DFT results

At the vdW-DF-cx level, LaNiSb (P6_3/mmc, hexagonal) shows an E_f of -0.9 eV atom⁻¹.

At the r²SCAN+U level, CaLaFeMoO6 (P2_1, monoclinic) shows an E_f of -2.7 eV atom⁻¹.

According to r²SCAN+rVV10, CoAuSn2 (P-3m1) has an E_f of -0.1 eV atom⁻¹.

At the r²SCAN+rVV10 level, NbSeS (P-3m1, trigonal) (treated as non-magnetic) shows an E_f of -1.1 eV atom⁻¹.